Calculated properties

GFN1-xTB (tight binding) gives TiV3N2 [Imma] (remark: doubtful: the cell and its end members may not have kept one structure) a mixing enthalpy with respect to P42/mnm Ti2N and P42/mnm V2N of -273.4 meV per atom.
vdW-DF-cx gives Ti3VN2 [Imma] (remark: doubtful: it includes the strain energy of another functional's geometry) a mixing enthalpy with respect to P42/mnm Ti2N and P42/mnm V2N of -0.718 meV per atom.